First-principles data

compound  space group  case  method  remark  computed smallest direct gap [eV]
Al₂InN₃  I4̄m2, no. 119  under 5 GPa pressure  HSE06  -  3.105
Bi₂SnSe₂Te₂  R3m, no. 160  biaxially strained by +0.8% in the (0001) plane  B3LYP+SOC  doubtful: the k-points may have missed a band edge, or a crossing of bands  0.441